At the r2SCAN level, a Ga atom (bonded to 5 O; 3.48 Å from the defect) at an O vacancy with one H 2.1 Å away (charge -1; as H on metal; the missing O was bonded to 3 Ga; the metals nearest to the vacant site are Ga at 1.5 Å, Ga at 1.7 Å, Ga at 2.5 Å, Ga at 3.5 Å and Zn at 3.5 Å) in amorphous Ga-Zn oxide (Ga:Zn = 5:1) (remark: not checked against measurements; a learned potential made the glass; metals trap two of the electrons; without the cell's charged background, about 0.2 eV higher per unit of positive charge; with the core hole its sign may differ) shows an initial-state chemical shift of the Ga 1s binding energy from its mean in the defect-free film of -0.35 eV and an initial-state gallium 1s core-electron binding energy minus that of the same atom without the defect of -0.18 eV.
According to r2SCAN, a Ga atom (neighbours O at 1.88, 1.89, 1.90 and 2.00 Å; H at 1.77 Å; nearest metal In at 2.96 Å; 1.77 Å from the defect) at interstitial H (charge -1; as H on metal; nearest metals Ga at 1.8 Å, In at 1.9 Å, Ga at 2.5 Å, Ga at 2.9 Å and Ga at 3.1 Å) in amorphous In-Ga mixed oxide with a molar In-to-Ga ratio of 2:1 (remark: not checked against measurements; a learned potential made the glass; usually not the lowest form at this charge; without the cell's charged background, about 0.2 eV higher per unit of positive charge; with the core hole its sign may differ) has an initial-state chemical shift of the Ga 1s binding energy from its mean in the defect-free film of -0.10 eV and an initial-state gallium 1s core-electron binding energy minus that of the same atom without the defect of -0.06 eV.
At the r2SCAN level, a Ga atom (bonded to 4 O; 3.05 Å from the defect) at an O vacancy with one H 3.2 Å away (charge -1; as H on metal; the missing O was bonded to 3 Ga; the metals nearest to the vacant site are Ga at 1.6 Å, In at 1.8 Å, Ga at 2.1 Å, Ga at 3.1 Å and Ga at 3.4 Å) in amorphous In-Ga oxide (In:Ga = 1:5) (remark: not checked against measurements; a learned potential made the glass; metals trap two of the electrons, and in HSE06 such forms are almost never as stable as charge +1; without the cell's charged background, about 0.2 eV higher per unit of positive charge; with the core hole its sign may differ) shows an initial-state chemical shift of the Ga 1s binding energy from its mean in the defect-free film of 0.30 eV and an initial-state gallium 1s core-electron binding energy minus that of the same atom without the defect of 0.10 eV.
According to r2SCAN, a Ga atom (bonded to 4 O; 1.57 Å from the defect) at an O vacancy with one H 2.9 Å away (charge -1; as H on metal; the missing O was bonded to 3 Ga; the metals nearest to the vacant site are Ga at 1.3 Å, Ga at 1.6 Å, Ga at 2.6 Å, Ga at 3.5 Å and Ga at 3.5 Å) in a-Ga$_{2}$O$_{3}$ (remark: not checked against measurements; a learned potential made the glass; metals trap two of the electrons; without the cell's charged background, about 0.2 eV higher per unit of positive charge; with the core hole its sign may differ) has an initial-state chemical shift of the Ga 1s binding energy from its mean in the defect-free film of -0.17 eV and an initial-state gallium 1s core-electron binding energy minus that of the same atom without the defect of -0.01 eV.
According to r2SCAN, a Ga atom (bonded to 5 O; 3.91 Å from the defect) at an O vacancy holding one H (charge +1; as H on metal; the missing O was bonded to 2 Ga and 2 Zn; nearest metals Ga at 1.7 Å, Ga at 2.2 Å, Zn at 2.5 Å, Zn at 2.5 Å and Zn at 2.9 Å) in amorphous Ga-Zn mixed oxide with a molar Ga-to-Zn ratio of 2:1 (remark: not checked against measurements; a learned potential made the glass; without the cell's charged background, about 0.2 eV higher per unit of positive charge; with the core hole its sign may differ) has an initial-state chemical shift of the Ga 1s binding energy from its mean in the defect-free film of -0.13 eV and an initial-state gallium 1s core-electron binding energy minus that of the same atom without the defect of 0.10 eV.